Ag diffusion along the coincidence interface of Cu(111) with two sheets of graphene, 12:13 coincidence cell, 16.1° rotation, graphene strained -1.5% and -1.5% by rev-vdW-DF2 (remark: the same calculation in r2SCAN missed its lab check; an idealized interface) → migration barrier of the Ag_Cu–V_Cu complex in the [-101] direction 0.65 eV, migration barrier of the Ag_Cu–V_Cu complex in the [1-21] direction 0.65 eV, Em(Ag_i) along [-101], interstitial or interstitialcy 0.67 eV, Em(Ag_i) along [1-21], interstitial or interstitialcy 0.67 eV
interfacial diffusion of Ag at the Cu(111)/Ru(0001) coincidence interface, surface cell ratio 13:12, misorientation 16.1°, Ru strain ε1 = -2.7%, ε2 = -2.7% by RPBE (remark: the same calculation in r2SCAN missed its lab check; an idealized interface) → migration barrier of the Ag_Cu–V_Cu complex in the [-101] direction 0.72 eV, migration barrier of the Ag_Cu–V_Cu complex in the [1-21] direction 0.72 eV